First-principles data

optB88-vdW//rev-vdW-DF2 predicts that the reaction Ir(MeCp)(cod)(g) + 51/10 N2H4(g) → Ir(s) + 51/5 HCN(g) + 7 H2(g) + 19/5 CH4(g) (cod: 1,5-cyclooctadiene) (remark: this method missed its lab check, putting depositions too far uphill) has an electronic energy of reaction of 7.21 eV, a free energy of reaction, ΔGr, at 200 °C and a partial pressure of 1 bar for each gas of -5.99 eV, a free energy of reaction, ΔGr, at 300 °C and a partial pressure of 1 bar for each gas of -8.20 eV and a free energy of reaction, ΔGr, at 400 °C and a partial pressure of 1 bar for each gas of -10.43 eV.
TASK gives interstitial oxygen near the interface between amorphous Al₂O₃ and bixbyite In₂O₃(001) (0.0 Å into the amorphous Al2O3 from interface 2, bonded to 2 Al + 1 O at charge +2, bonded to 4 In at charge -2) (remark: one site in one model; a metastable level in HSE06; its depth differs with its charge; the same calculation in HSE06 missed its lab check) a (0/-1) charge-transition level measured from the valence-band top of bixbyite In₂O₃ of 2.19 eV.
r2SCAN gives an O atom (bonded to 3 In and 1 Ga; 2.98 Å from the defect) at interstitial H (charge -1; as H on metal; nearest metals Zn at 1.6 Å, Ga at 1.8 Å, In at 2.8 Å, In at 3.1 Å and In at 3.3 Å) in amorphous In-Ga-Zn-O (In:Ga:Zn = 2:1:2) (remark: such values missed their lab check; a learned potential made the glass; usually not the lowest form at this charge) a NQCC C_Q for ¹⁷O of 4.29 MHz and a ηQ of 0.23.
r2SCAN gives In2O3 (Ia-3) with Mo on 1.56% of the In sites (4.8×10²⁰ cm⁻³) (periodic array of neutral dopants, site beside 6 O, at the undoped r2SCAN lattice, site symmetry -3, no spin-orbit coupling) (remark: not checked against measurements; another form is close in energy, and other methods may prefer it; dopant states pin the Fermi level, so the carrier count is an estimate) a Mo-projected weight of the conduction-band edge of 3.2 % and a CB edge exchange splitting (minority spin minus majority spin) of 0.028 eV.
r²SCAN ΔSCF predicts that an O atom (of a hydroxyl; neighbours In at 2.17 Å (which has 6 O), In at 2.18 Å (6 O), Zn at 2.19 Å (4 O); H at 0.970 Å; 0.97 Å from the defect) at an O vacancy holding two H (charge +2; as one H on metal and a hydroxyl; the missing O was bonded to 1 In and 3 Zn; nearest metals Zn at 1.7 Å, In at 1.9 Å, Zn at 2.2 Å, Zn at 2.7 Å and In at 3.3 Å) in indium zinc oxide (amorphous, 1 In per 2 Zn) (remark: a learned potential made the glass; without the cell's charged background, about 0.2 eV higher per unit of positive charge) has a ΔEB(O 1s) with respect to the pristine-film O average of 1.95 eV.
r²SCAN+rVV10 gives Al,V-codoped polar orthorhombic ZrO₂ (Pca2₁) with 3.12% Al and 3.12% V on the cation sites (no applied stress, one quasirandom Zr₃₀AlVO₆₄ supercell, single-domain homogeneous reversal, Pbcm-mediated, O crossing from one side of the cation planes to the other) (remark: not checked against measurements) a switching barrier Eb of 125.1 meV per formula unit, a relative energy of the reversed state (initial state = 0, dopants not redistributed) of -2.8 meV per formula unit and a Ps along c (ΔP/2) of 74.9 μC/cm2.
TASK on r²SCAN geometries predicts that Sb-substituted cubic SrTiO₃ (Pm-3m) ([Sb] = 1.0×10²¹ cm⁻³, 6.25% of Ti sites) (non-SOC calculation, ordered array of neutral impurities, host at its undoped r2SCAN lattice constants) (remark: not checked against measurements; forms that distort the whole host were lower) has a band velocity at EF normalised to the undoped value after correction for band folding by the dopant array of 0.96, a band-unfolding weight on the Fermi surface of 85 %, a Sb-derived fraction of the band at the Fermi level EF of 0.2 % and a projection of the pristine host band onto the atom the dopant replaces, at the Fermi surface of 6.1 %.
r²SCAN + T-matrix and Boltzmann transport predicts that Pd_Ga in monoclinic gallium oxide (octahedrally coordinated Ga site, q = +1, defect density 1e20 cm⁻³, without phonon-carrier scattering, orientation-averaged) (remark: this method missed its lab check on dopants that give free carriers; the defect's scattering is probably a little low; probably a little high, from the phonon mesh) has a κL reduction at 300 K of 5.3 % and a defect contribution to the thermal resistivity at 300 K of 3.0 m K/kW.
r2SCAN predicts that indium phosphide (space group P6₃mc, hexagonal) (wurtzite-type, sheared along [11̄00] on (0001) with the remaining stresses relaxed to zero) has a deformation energy (21% strain in shear) of 92.5 meV per atom, a deformation energy (24.5% strain in shear) of 122.1 meV per atom, a deformation energy (28% strain in shear) of 153.7 meV per atom, a deformation energy (31.5% strain in shear) of 186.5 meV per atom, a deformation energy (35% strain in shear) of 219.1 meV per atom and a deformation energy (38.5% strain in shear) of 247.1 meV per atom.
HSE06 on r²SCAN geometries gives Fe substituting for Al at a mixed (a+c) threading dislocation in aluminum nitride (space group P6₃mc, hexagonal) (slip vector 1/3⟨11-23⟩, slip plane (11̄00), line sense [0001], minimum-energy core found, single defect in a cell 10.0 Å long along the line) (remark: not checked against measurements) a ground-state charge of the core-segregated defect with EF at the middle of the band gap of -1 e, a stable q (bulk site, EF − EV = Eg/2) of 0.00 e, an ε(+1/0) − E_VBM,bulk at the core of 1.65 eV, an ε(0/-1) − E_VBM,bulk at the core of 2.70 eV, an ε(-1/-2) − E_VBM,bulk at the core of 4.09 eV and a bulk defect level (+1/0) above Ev of 0.39 eV.
rev-vdW-DF2 gives the reaction (CH3)2NNH2* → CH3N(CH2)NH2* + H* on Mo(110) precovered with 1.1 PhMe per nm² (1.75 nm² cell) a carbon-hydrogen distance in the activated complex (bond being broken) of 1.42 angstrom, a magnitude of the TS imaginary frequency with the slab atoms held fixed of 1077 cm-1, a net QTAIM charge on the adsorbate in the transition state of -0.34 e and a zero-point energy contribution to the forward activation barrier of -0.16 eV.
HSE06 on r²SCAN geometries gives a Ga atom (neighbours O at 1.87, 1.91 and 1.96 Å; nearest metal Ga at 2.89 Å; 1.64 Å from the defect) with the most spin in its sphere at an O vacancy with one H 2.4 Å away (charge 0; as H on metal; the missing O was bonded to 3 In and 1 Ga; the metals nearest to the vacant site are Ga at 1.6 Å, In at 2.3 Å, In at 2.5 Å, In at 3.6 Å and Ga at 3.8 Å) in amorphous In-Ga-Zn-O (In:Ga:Zn = 3:1:1) (remark: not checked against measurements; a learned potential made the glass; it may ionize in a larger cell; this method's Ga and In couplings were 30 to 70% too small in two measured radicals; the isotropic part lacks core polarization; this form is never the stable one in HSE06) a Ga-69 isotropic HFCC of 3646 MHz, a principal hyperfine parameter Aii(⁶⁹Ga), smallest by absolute value of 3589 MHz, a ⁶⁹Ga hyperfine principal value (intermediate in magnitude) of 3590 MHz and a largest-magnitude principal value of the ⁶⁹Ga hyperfine tensor of 3760 MHz.
optB88-vdW on rev-vdW-DF2 geometries predicts that an ordered monolayer of the carboxylic acid C5H10O2 (R-COOH → RCOO* + ½ H2, R = butyl) on bare Nb(110) (3.72 molecules per nm², 2 per cell) (remark: not checked against measurements; a carboxylate has bent over, and binds through its carbon too) has a ΔE_rxn per molecule (vs uncoated surface + gas, negative if favourable) of -3.64 eV.
rev-vdW-DF2 gives adsorbed Si₃H₈ on CoSi(100) (mixed Co/Si termination, CH₂CHCH₂ precoverage 3.4 nm⁻²) (surface cell area 1.17 nm²) (remark: the layer rearranges into a higher form than its reference, and a lower one may exist; it may split as it lands) a Bader charge on the adsorbate (net) of -0.09 e, an adsorption-induced work function change of 0.32 eV and a wavenumber of the stiffest harmonic adsorbate mode of 2165 cm-1.
r2SCAN gives Si3Ge (P-4m2) with Sn on 1.04% of the Si sites (3.8×10²⁰ cm⁻³) (ordered alloy, periodic array of neutral dopants, site beside 2 Si and 2 Ge, at the undoped r2SCAN lattice, a competing form, moved to the site beside 4 Si, site symmetry -42m) (remark: not checked against measurements) a ΔE vs. the preferred mm2-site-symmetry configuration of 0.09 eV, an average bond length around Sn of 2.530 angstrom and an off-centre displacement of tin of 0.00 angstrom.
HSE06 predicts that the Ge_Al-Ge_Al complex in α-alumina (space group R3̄c, rhombohedral) (charge +1, spin 1/2, about C3 symmetry, nucleus: O with 4 Al at 1.85 to 1.98 Å, 4.14 Å from the atom with the most spin, mean of 3 alike) (remark: this charge is never the stable one) has a ¹⁷O hyperfine coupling (Axx + Ayy + Azz)/3 of -4.39 MHz, a ¹⁷O anisotropic hfi parameter (A∥ − a)/2 of -0.71 MHz, a quadrupolar coupling constant χ of oxygen-17 of 2.24 MHz, a quadrupolar asymmetry parameter ηQ of 0.71, a spin density integrated over the atom's Voronoi cell of 0.004 electrons and a PAW-sphere p spin population of the atom of 0.003 electrons.
r²SCAN+rVV10 predicts that the reaction Al(CH3)2* + H* → AlCH3* + CH4(g) (elimination from an adsorbed fragment; the group's CH3 leaves with the other site's H) at two bonded surface atoms (In-H and N-Al(CH3)2) on InN (101̄0) surface, otherwise clean (1.61 nm² surface cell) (remark: not checked against measurements; the surface rearranged as it relaxed) has a desorption energy of the gaseous product of 0.24 eV.
HSE06+D3(BJ) predicts that W substituting for Hf near the interface of amorphous HfO₂ on single-layer WS₂ (a-HfO₂ side, 2.3 Å from interface 1, site with 6 O nearest neighbors) (remark: one site in one model) has a spin-only total magnetic moment of the supercell, charge state +1 of 1 Bohr magnetons, a distance from the W atom to its nearest bonded neighbor, O, in the +1 charge state of 1.789 angstrom, an IAO-based partial atomic charge on W at total charge +1 of 1.82 e and a maximum on-site spin moment from Hirshfeld partitioning, on W, charge state +1 of 0.78 Bohr magnetons.
rev-vdW-DF2 predicts that boron nitride (space group P6₃/mmc, hexagonal) (layered hexagonal structure, uniaxial tension along [101̄0], other stresses relaxed) has a true stress σ at a tensile strain of 1% of 8.20 GPa, a true stress σ at a tensile strain of 2.5% of 19.9 GPa, a true stress σ at a tensile strain of 5% of 38.0 GPa, a true stress σ at a tensile strain of 7.5% of 53.8 GPa, a true stress σ at a tensile strain of 10% of 67.3 GPa and a true stress σ at a tensile strain of 12.5% of 77.4 GPa.
harmonic transition-state theory on optB88-vdW//rev-vdW-DF2 predicts that SiH₃CH₃* scission to SiH₂CH₃* + H* over Ni-terminated δ-phase Ni₂Si (100) (lattice axes b < a < c) carrying 7.6 preadsorbed CH₃ per nm² (surface cell area 1.05 nm²) (remark: the same calculation in rev-vdW-DF2 missed its lab check on clean surfaces' barriers; the surface itself rearranges; the layer rearranges into a higher form than its reference, and a lower one may exist; the search may have missed a lower arrangement of the layer; getting through the layer probably has a higher barrier) has a log10 of the reverse rate constant in s⁻¹ at 300 °C, per site at unit coverages of 8.7.
r2SCAN predicts that La on Si's site with added H near the interface of nitrided SiO2 on the polar faces of 4H-SiC (2.9 Å into the 4H-SiC from interface 1, the Si face, (0001), of 4H-SiC against nitrided SiO2) (remark: one site in one model; one charge is only metastable; not checked against measurements) has a (-1/-2) charge transition level above the VBM of 4H-SiC of 2.73 eV.
HSE06 predicts that As on Ga's site next to a vacancy of Ga in zinc-blende GaAs (space group F-43m) (charge -2, spin 1/2, about Cs symmetry, nucleus: Ga with 4 As at 2.44 to 2.49 Å, 10.07 Å from the atom with the most spin) (remark: rough, as it's sensitive to the k-mesh; the isotropic part lacks core polarization) has an isotropic hyperfine parameter a(⁶⁹Ga) of 40.3 MHz and a Ga-69 dipolar hyperfine constant A_dip (A∥ = A_iso + 2A_dip) of 1.86 MHz.
r2SCAN gives the Ga_Si-C_Si complex in 4H-silicon carbide (space group P6₃mc, hexagonal) (most stable configuration of each charge state) (remark: not checked against measurements) a lowest of the three principal elastic dipole components, charge -1, Fermi level pinned to the VBM (positive = lattice dilation) of -10.0 eV, a middle eigenvalue of the elastic dipole tensor, charge state -1, EF at the valence band maximum (positive for lattice expansion) of -9.2 eV and a largest principal value of the elastic dipole tensor in charge state -1 with the Fermi level at the VBM (positive for lattice expansion) of -4.1 eV.
ωB97M-V//ωB97X-D3(BJ) predicts that the oxidative addition PtCl₂(CO)(g) + SiHCl₃(g) → PtH(SiCl₃)Cl₂(CO)(g) (remark: this method missed its lab check on activation energies) has an activation enthalpy at 298 K relative to the separated reactants on the singlet surface of -35.4 kJ/mol.
CCSD(T)//ωB97X-D3(BJ) predicts that the gas-phase dissociative ionization e⁻ + LaCl3(NCMe) → LaCl2(NCMe) + Cl⁺ + 2 e⁻ (NCMe: acetonitrile) (remark: not checked against measurements) has a thermodynamic threshold energy at 0 K of 18.02 eV.
TASK on r²SCAN+rVV10 geometries predicts that HfS₂ (P-3m1) with 5.56% of the S sites occupied by N (1.7×10²¹ cm⁻³) (layered bulk, periodic dopants (q = 0), undoped r2SCAN+rVV10 cell, w/o SOC) (remark: the same calculation in HSE06 missed its lab check) has an optical m* (undoped host, RBA, same hole density p) of 0.954 m_0 and an unscreened free-carrier plasma energy from rigid emptying of the undoped host's valence bands to the same hole concentration of 1.55 eV.
ωB97M-V//r²SCAN+rVV10 gives N2 adsorbed on fluorinated rutile SnO2(110), with 4.7 terminal F and 4.7 bridging F per nm² (coverage 0.78 per nm², intact) (remark: not checked against measurements; depends on the slab's thickness) an adsorption energy, defined as E(adsorbate/surface) − E(surface) − E(free adsorbate) of -0.17 eV.
HSE06 ΔSCF on r²SCAN+rVV10 geometries gives an O atom (in HIOSb; bonded to H and Sb; accepting an H bond from O, donating an H bond to O) of the adsorbed product of the step O-SbI2* + H2O → O-SbI(OH)* + HI (earlier: SbI3 binds at O-H and loses I as HI) on hydroxylated α-cristobalite SiO₂(101) (single silanols, 4.9 OH/nm²) (adsorbate coverage of 0.61 per nm²) (remark: not checked against measurements; the product may have lower forms; less sure, as electrons probably drifted into a level that the hole pulls down) an O 1s core-level shift with respect to O bound to 2 H atoms in gaseous H₂O of -2.22 eV.
HSE06 gives diffusion of interstitial Ag in cubic yttrium oxide (path: the lowest for long-range travel, charge +1) (remark: a rival form or path lies close; not checked against measurements) a ΔP_min, lowest principal value of the transition-state elastic dipole tensor less the orientational average of the ground-state one (P > 0 for expansion) of -6.8 eV, a middle eigenvalue of ΔP = P_saddle − ⟨P_ground state⟩, with ⟨ ⟩ the average over orientations (positive for lattice expansion) of 4.7 eV and a largest principal value of the saddle-point elastic dipole tensor relative to the orientationally averaged ground-state dipole tensor (positive for lattice expansion) of 7.3 eV.
r2SCAN predicts that AlAs (space group F-43m) (in compression along [110], other stresses relaxed) (remark: past the first instability in r2SCAN) has a shortest Al–As bond length at peak stress among bonds present in the unstrained crystal of 2.38 angstrom and a maximum Al–As bond length at peak stress (bonds as defined in the unstrained crystal) of 2.42 angstrom.
PBE0-D3(BJ)//ωB97X-D3(BJ) predicts that BCl₂⁻ formation through loss of neutral NC₄H₈ in DEA to gaseous BCl₂(NC₄H₈) (ligand: pyrrolidino) (remark: not checked against measurements) has a thermodynamic threshold energy at 0 K of 4.05 eV.
rev-vdW-DF2//r²SCAN+rVV10 predicts that Ta(NtBu)(NEt2)3 adsorbed on bare In0.5Ga0.5As(110) (coverage 0.51 per nm², intact) (remark: the same calculation in r2SCAN+rVV10 missed its lab check; the alloy is an ordered stand-in) has an adsorption energy, defined as E(adsorbate/surface) − E(surface) − E(free adsorbate) of -1.08 eV.